First-principles data

Crystal; System; Functional; Remark; Thermochemical threshold energy at 0 K [eV]
the gas-phase dissociative electron attachment e⁻ + LaH(NMe2)2 → La(NMe2)2⁻ + H; -; B2GP-PLYP-D3(BJ)//ωB97X-D3(BJ); not checked against measurements; 2.21
gas-phase dissociative ionization e⁻ + NbHEt4 → NbHEt3 + C2H5⁺ + 2 e⁻; -; ωB97M-V//ωB97X-D3(BJ); not checked against measurements; 9.85
process MgH(NiPr2)(g) + e⁻ → Mg(NiPr2)(g) + H⁺(g) + 2e⁻; -; CCSD(T)//ωB97X-D3(BJ); not checked against measurements; 16.63
gas-phase dissociative ionization e⁻ + TePhCl → TeCl + Ph⁺ + 2 e⁻; -; ωB97M-V//ωB97X-D3(BJ); not checked against measurements; 10.76
gas-phase dissociative ionization e⁻ + AsMe2(tBu) → AsMe2⁺ + tBu + 2 e⁻; -; r²SCAN-D4//ωB97X-D3(BJ); not checked against measurements; 10.09
the gas-phase dissociative ionization e⁻ + BMe3(thf) → BMe2(thf)⁺ + CH3 + 2 e⁻; thf: tetrahydrofuran; CCSD(T)//ωB97X-D3(BJ); not checked against measurements; 8.09
process e⁻ + ZrCl4(C2H4) → ZrCl4⁻ + C2H4 (DEA, gas phase); -; CCSD(T)//ωB97X-D3(BJ); not checked against measurements; -1.39
the gas-phase dissociative ionization e⁻ + VCl3(NHtBu) → VCl3 + NHtBu⁺ (rearranged) + 2 e⁻; -; PBE0-D3(BJ)//ωB97X-D3(BJ); not checked against measurements; 7.81
gas-phase dissociative electron attachment e⁻ + Se(NH2)(NHtBu) → Se(NH2) + NHtBu⁻; -; CCSD(T)//ωB97X-D3(BJ); not checked against measurements; 1.43
the gas-phase dissociative ionization e⁻ + ScH(iPr)2 → Sc(iPr)2⁺ (rearranged) + H + 2 e⁻; -; r²SCAN-D4//ωB97X-D3(BJ); not checked against measurements; 7.89
gas-phase dissociative ionization e⁻ + NbCl4(OtBu) → NbCl3(OtBu)⁺ + Cl + 2 e⁻; -; ωB97M-V//ωB97X-D3(BJ); not checked against measurements; 9.96
gas-phase dissociative ionization e⁻ + SbCl3(OMe2) → SbCl2(OMe2)⁺ + Cl + 2 e⁻; -; B2GP-PLYP-D3(BJ)//ωB97X-D3(BJ); not checked against measurements; 10.00
the gas-phase dissociative ionization e⁻ + SeMe(NiPr2) → SeMe⁺ + NiPr2 + 2 e⁻; -; PBE0-D3(BJ)//ωB97X-D3(BJ); not checked against measurements; 10.71
gas-phase dissociative ionization e⁻ + Y(NH2)(OiPr)2 → Y(OiPr)2⁺ + NH2 + 2 e⁻; -; r²SCAN-D4//ωB97X-D3(BJ); not checked against measurements; 9.10
gas-phase ion-pair formation e⁻ + SnMe3(NMe2) → SnMe3⁻ + NMe2⁺ (rearranged) + e⁻; -; CCSD(T)//ωB97X-D3(BJ); not checked against measurements; 6.93
gas-phase dissociative ionization e⁻ + Zr(SiMe3)(OMe)3 → Zr(SiMe3)(OMe)2⁺ (rearranged) + OCH3 + 2 e⁻; -; PBE0-D3(BJ)//ωB97X-D3(BJ); not checked against measurements; 10.30
gas-phase ion-pair formation e⁻ + V(NtBu)Br3 → VBr3⁻ + NtBu⁺ (rearranged) + e⁻; -; ωB97M-V//ωB97X-D3(BJ); "not checked against measurements; far from the other functionals; the double hybrid and the other functionals disagree"; 6.17
gas-phase ion-pair formation e⁻ + IrCp(vtms) → Ir(vtms)⁺ (rearranged) + Cp⁻ + e⁻; vtms: vinyltrimethylsilane; B2GP-PLYP-D3(BJ)//ωB97X-D3(BJ); not checked against measurements; 8.36
gas-phase ion-pair formation e⁻ + MoF5(SMe) → MoF5⁻ + SMe⁺ (rearranged) + e⁻; -; PBE0-D3(BJ)//ωB97X-D3(BJ); not checked against measurements; 6.16
the gas-phase dissociative ionization e⁻ + MgCp(SiH3) → MgCp + SiH3⁺ + 2 e⁻; -; B2GP-PLYP-D3(BJ)//ωB97X-D3(BJ); not checked against measurements; 10.60
gas-phase dissociative ionization e⁻ + Ir(NMe2) → Ir + NMe2⁺ (rearranged) + 2 e⁻; -; ωB97M-V//ωB97X-D3(BJ); not checked against measurements; 8.49
gas-phase ion-pair formation e⁻ + Hf(OMe)4(thf) → Hf(OMe)4⁻ + THF⁺ + e⁻; thf: tetrahydrofuran; ωB97M-V//ωB97X-D3(BJ); not checked against measurements; 10.59
gas-phase dissociative electron attachment e⁻ + Ti(OMe)4(AsH3) → Ti(OMe)3(AsH3) + OCH3⁻; -; PBE0-D3(BJ)//ωB97X-D3(BJ); not checked against measurements; 2.54
gas-phase dissociative electron attachment e⁻ + ScH(NMe2)2 → Sc(NMe2)2 + H⁻; -; ωB97M-V//ωB97X-D3(BJ); not checked against measurements; 2.52